First-principles data

According to r2SCAN, YInAl2N4 (I-4) (+4.5% (001) biaxial strain, out-of-plane dimension fixed) has a calculated minimum direct energy gap of 2.030 eV.
According to DSH, CsZnGaF6 (P312) (in the CsZnAlF6 lattice) has a calculated minimum direct energy gap of 12.01 eV.
According to r2SCANh, NaFeO3 (R-3) has a calculated minimum direct energy gap of 2.591 eV and a highest spin magnetic moment among all atomic sites of 2.598 μ_B.
At the sX-LDA level, Ge3Si (R3m) shows a calculated minimum direct energy gap of 0.687 eV.
According to HSE06, SrGeCl (R-3m) has a calculated minimum direct energy gap of 0.335 eV and a harmonic mean of the directional hole effective masses of 1.128 m_e.
At the r2SCAN level, YSF (Pnma) (-3% biaxial strain in the (001) plane, other dimensions held) shows a calculated minimum direct energy gap of 3.800 eV.
At the r2SCAN0 level, Zn3S2Se (I-4m2) (biaxial ε_∥ = -1%, (100) plane) shows a calculated minimum direct energy gap of 3.959 eV.
According to BLYP+SOC, LiZrPdIn (F-43m) has a calculated minimum direct energy gap of 0.758 eV.